Simulation summary

Q: What does DFT-PBE give for NbW2Si6 [C2/m]?
A: The unit-cell parameter a is 8.612 Å, the cell parameter along the b axis is 3.245 Å, the cell length c is 9.747 Å, the density is 8.277 g cm⁻³, the avg. NN distance r$_{NN}$ is 2.643 Å and the cell angle beta (conventional cell) is 112.1 deg.

When GaTe (C2/m) is measured, the ionisation energy is 4.95 eV.
Q: What does PBE+D3(BJ) give for a nanosheet of epsilon-GaTe (2L) (remark: doubtful)?
A: The ionization energy is 4.83 eV.

Q: What does DFT-PBEsol give for an In-for-Sn substitution (InSn) (site 2 of 2) in SnSi$_{2}$Ge$_{3}$ [P1] (1 of 4 replaced)?
A: The ΔE$_{sub}$ is 0.32 eV.

Q: What does DFT-PBEsol give for the (11-20) surface of europium zinc phosphide (EuZn2P2) [P-3m1, no. 164] (slab thickness = 6.0 Å)?
A: The avg. NN distance r$_{NN}$ is 2.474 Å, the distance between the top and bottom atomic planes of the slab is 4.211 Å and the closest atom–atom distance is 2.360 Å.

Task: estimate the DFT (LDA) result for a nanosheet of Si$_{2}$GeP$_{3}$ (remark: doubtful: it includes the strain energy of another functional's geometry).
Answer: ΔE$_{mix}$ vs. isostructural 2D GeP and 2D SiP 2.670 meV atom⁻¹

Experimentally, Mo (bcc, Im-3m) has a mean surface energy of 2.2 J/m².
Task: estimate the DFT-PBE result for Mo (110) [Im$\bar{3}$m] (8.8 Å slab) (remark: doubtful: it includes the strain energy of another functional's geometry).
Answer: surface energy per unit area 2.86 J m-2

Q: What does revPBE give for Ta$_{2}$BP (11$\bar{2}$0) [R$\bar{3}$m] (10.0 Å slab)?
A: The electronic density of states near the Fermi level (within about 0.2 eV) is 0.352 states/eV per atom.

When NbS2 (phase not stated) is measured, the band gap is 0 eV (a metal, no gap).
Q: What does DFT (LDA) give for 3R-NbS$_{2}$ [R3m]?
A: The theoretical band-gap energy is 0.00 eV.